Computed values

With r2SCAN+D3(BJ)-ATM, we obtain for GaIn₄N₂Sb₃ (R3m) a volume of 24.9 Å³ per atom.
With r2SCAN, we obtain for MnMo₂Ta (Immm) a volume of 15.0 Å³ per atom.